Calculated properties

Calculations on PuPd2Si2 (No. 139) (ε_biax = +2.4% in the (110) plane) with HSE06 hybrid DFT (remark: doubtful: the result may have an error that comes from the set-up or the analysis) yield a largest local spin magnetic moment μ_spin of 4.810 μ_B.